Within LAK with a full core hole on r2SCAN geometries, an O atom (of a hydroxyl; neighbours Zn at 2.04 Å (which has 4 O), Zn at 2.09 Å (5 O), In at 2.15 Å (6 O); H at 0.987 Å; 0.99 Å from the defect) at interstitial H (charge +1; as a hydroxyl; nearest metals Zn at 2.4 Å, Zn at 2.5 Å, Zn at 2.6 Å, In at 2.7 Å and Zn at 2.9 Å) in amorphous-phase InGaZnO4 (remark: such values missed their lab check; a learned potential made the glass; includes a lasting rearrangement of the glass) is found to have an oxygen K-edge absorption threshold shift ΔE relative to the same atom in the absence of the defect of 2.01 eV and a change in oxygen K-edge X-ray absorption centroid energy from that of the same atom without the defect of 0.93 eV.